{"formula": "ScZr₃C₃N", "sg": "No. 123", "xc": "DFT-r2SCAN", "cell volume per atom [Å^3/atom]": 12.7}
{"formula": "BaInCl", "sg": "No. 166", "xc": "r²SCAN+rVV10", "bulk modulus B_0 [GPa]": 34}
{"formula": "Co₂TaGe(102) surface", "sg": "No. 139", "xc": "DFT-r2SCAN", "E_surf [J/m²]": 2.13}
{"formula": "W6TeBr3Cl7", "sg": "R32", "xc": "r²SCAN+rVV10", "formation enthalpy [eV atom⁻¹]": -0.72}
{"formula": "BeAl₂GeN₄", "sg": "No. 7", "xc": "DFT-r2SCAN", "calculated band-gap energy [eV]": 4.47}
{"formula": "La4Ni2O9", "sg": "P42/nnm", "xc": "DFT-r2SCAN", "calculated E_g (direct) [eV]": 0.50}
{"formula": "Rh₂HfGe(101) surface", "sg": "No. 139", "xc": "DFT-r2SCAN", "E_surf [J/m²]": 1.91}
{"formula": "HfCu₂Si₂", "sg": "No. 63", "case": "H interstitial", "xc": "DFT-r2SCAN", "binding energy for single-H insertion [eV]": -0.40, "excess volume of the cell with one added H atom over the pristine cell [Å3]": 2.4, "M_tot(host cell + one H atom) − M_tot(host cell) [μ_B]": 0.00}